Calculated properties

compound & symmetry & functional & theoretical least direct gap [eV] \\
\hline
Ba2Ca2P3 & C2/m & HSE & 1.35 \\
BaMn₂O₄ & P2₁/c & HSE & 4.00 \\